r²SCAN on r²SCAN+rVV10 geometries gives a freestanding HfO<sub>2</sub> membrane with (110) faces and 4 cation layers, derived from the centrosymmetric Pbcn polymorph (indexed with a = 4.9 Å, b = 5.7 Å, c = 5.2 Å, coverage of 2 H<sub>2</sub>O per 39 Å² on each surface) (remark: not checked against measurements) an energy with respect to the bulk monoclinic (P21/c) phase and isolated H<sub>2</sub>O at 0 K of 86.1 meV per cation and an E(parent bulk) − E(monoclinic P21/c bulk) of 92.7 meV per cation.

one-shot HSE06 on r²SCAN+rVV10 orbitals and geometries predicts that a free-standing (011) film of 8 cation layers cut from monoclinic (P21/c) ZrO2 (with 2 H2O taken up on each face per 38 Å² cell) (remark: not checked against measurements) has an energy with respect to the bulk monoclinic (P21/c) phase and isolated H<sub>2</sub>O at 0 K of 43.0 meV per cation.

one-shot HSE06 on r²SCAN+rVV10 orbitals and geometries gives a free-standing (-111) film of 5 cation layers cut from monoclinic (P21/c) Hf0.5Zr0.5O2 (Hf and Zr in alternate planes, with 3 H2O taken up on each face per 44 Å² cell) (remark: not checked against measurements) an energy with respect to the bulk monoclinic (P21/c) phase and isolated H<sub>2</sub>O at 0 K of -18.0 meV per cation.